Computed values

Si(001)-(2×1), bare except at the reaction site, reaction AsH2* → AsH* + H* (decomposition of an adsorbed fragment; the group's H moves to a surface Si atom that is bonded to its site, and its As atom bonds to a surface Si atom that is bonded to its site) at neighbouring atoms of two dimers in one row (Si-AsH2 and Si-H), 2.36 nm² cell
functional: r2SCAN+rVV10
remark: not checked against measurements; the reference surface isn't in its lowest form
reaction energy (to the product, at the best site found): -1.37 eV